First-principles data

r2SCAN+U predicts that marokite (Mn₂CaO₄) has an energy of formation of -2.5 eV per atom.

r2SCAN+rVV10 predicts that ordered RbCd₀.₅Zn₀.₅HTe (Pmc2₁) has an energy of formation of -0.6 eV per atom.

r2SCAN gives Hg2CdZnS4 (P2221) an energy of formation of -0.5 eV per atom.

r2SCAN gives Mg₃Ag₂Li₃Na₄Te₈ (P1) an energy of formation of -0.9 eV per atom.

r2SCAN gives Zr₆ON₆ (R3m) an energy of formation of -2.0 eV per atom.

r2SCAN gives Pt₃IrRh₂OsNi₂Co (P4mm) an energy of formation of -0.1 eV per atom.

PBEsol predicts that Ta₂O₅ (C2/m) has an energy of formation of -2.8 eV per atom. As measured, Ta2O5 (β) has a formation enthalpy of -489 kcal/mol (powder, 298.15 K, combustion bomb calorimetry).

r2SCAN predicts that CaBeGe (P4/nmm) has an energy of formation of -0.4 eV per atom.

r2SCAN+rVV10 predicts that HgSn9Se18 (R-3m) has an energy of formation of -0.4 eV per atom.

HSE06 gives ZnCu₂SiTe₄ (Pna2₁) an energy of formation of -0.3 eV per atom.

r2SCAN gives Ca3Al2Hf2SiO12 (I-42d) an energy of formation of -3.5 eV per atom.

r2SCAN gives Nb₉Ti₄Hf₃Ge₈C₁₂ (R3m) an energy of formation of -0.6 eV per atom.

r2SCAN predicts that Cu₃Y₂La₄P₃O₆ (Cmc2₁) has an energy of formation of -2.6 eV per atom.

r2SCAN predicts that Cs2CuPdI5 (P4/mmm) has an energy of formation of -0.9 eV per atom.

r2SCAN predicts that LaAlN2 (P212121) has an energy of formation of -1.4 eV per atom.

r2SCAN gives Al₄Cu₃Ni (R3̄m) an energy of formation of -0.3 eV per atom.

r2SCAN+rVV10 gives N-phase NbNaO₃ an energy of formation of -2.8 eV per atom. Experimentally, NbNaO3 (Pbcm) has a formation enthalpy of -1315.9 kJ/mol (298 K).

r2SCAN predicts that LaNiSi (I41md) has an energy of formation of -0.7 eV per atom.

r2SCAN+rVV10 predicts that HgInGaSnP4 (I-4) has an energy of formation of -0.2 eV per atom.

r2SCANh gives Al₁₂Ba₈LiAsO₂₄ (P4̄3m) an energy of formation of -3.1 eV per atom.

r2SCAN gives LuLiO₂ (I4₁/amd) an energy of formation of -3.2 eV per atom.

r2SCAN gives Pt₃Ni₂Ti₄ (Cmmm) an energy of formation of -0.8 eV per atom.

r2SCAN gives Sc13N15 (P4/nmm) an energy of formation of -2.0 eV per atom.

r2SCAN predicts that Al₃K₉H₄F₁₄ (P2₁/c) has an energy of formation of -2.7 eV per atom.

r2SCAN predicts that Pd6S (P-3m1) has an energy of formation of 0.0 eV per atom.

r2SCAN gives GaCa₃ (Pnma) an energy of formation of -0.3 eV per atom.

r2SCAN gives Ga₂PtLa (Cmcm) an energy of formation of -1.0 eV per atom.

r2SCAN predicts that ZrKAsSe (R3m) has an energy of formation of -1.3 eV per atom.

HSE06+D3 gives Sr₂(CO₃)(OH)₂ (Cmcm) an energy of formation of -2.1 eV per atom.

r2SCAN predicts that InBO₃ (R32) has an energy of formation of -2.2 eV per atom.

r2SCAN gives Re₄Cr₄Mo₄Si₂₃ (C2) an energy of formation of -0.3 eV per atom.

r2SCAN+rVV10 predicts that Al₁₁InSb₁₂ (Pmn2₁) has an energy of formation of -0.2 eV per atom.